## Sr4AuGa(110) (space group P4/mmm), 10.9 Å film
DFT (r2SCAN) results
surface energy: 0.49 J m⁻²

## Hf2SiGeO8 (space group I-4m2)
hybrid DFT (HSE06) results
formation energy: -3.07 eV per atom